Crystal; Case; Functional; Wiberg bond index of the Si–H bond to the leaving group; IAO atomic charge at the Si centre [e]; IAO charge on the leaving H [e]; Si-O WBO (bond being formed)
first transition state in the aqueous oxidation of the Si-H bond of SiH(GeH3)2-H (a cluster model of SiGe) by ClO⁻; "3 further explicit waters, etchant at 1 mol/L, multistep oxidation; at this point: Si-O forms"; ωB97M-V/SMD//B3LYP-D4; 0.94; 0.42; -0.14; 0.17